Computed values

Compound & Symmetry & System & Method & Remark & Maximum local spin moment [μB] \\
\hline
NiBr2 & R-3m & sheet, 3 layers & r2SCAN+rVV10 & - & 1.537 \\
VOCl & Pmmn & nanosheet, 2L & r2SCAN+rVV10 & - & 1.872 \\
ordered Ge$_{1.5}$Si$_{1.5}$N$_4$ & Pm & neutral silicon vacancy defect (site 3 of 3), 28-atom simulation cell & DFT (PBEsol) & doubtful & 0.333 \\
CrPSe$_4$ & C2/m & - & rev-vdW-DF2 & - & 2.807 \\